{"compound": "Co impurity at the fcc-Cu Σ13(431)[-111] STGB", "system": "1 solute atom per 0.98 nm²", "method": "RPBE", "remark": "only its sign in r2SCAN was checked against measurements", "change in ideal work of separation per segregant atom, Rice-Wang thermodynamic model, segregant at its most favourable site on either fracture surface (negative if embrittling) [eV]": -0.11}
{"compound": "H at the Σ17 (530)[001] symmetric tilt grain boundary in bcc Mo", "system": "one solute atom per 0.87 nm²", "method": "RPBE", "remark": "only its sign in r2SCAN was checked against measurements", "change in ideal work of separation per segregant atom, Rice-Wang thermodynamic model, segregant at its most favourable site on either fracture surface (negative if embrittling) [eV]": -0.59}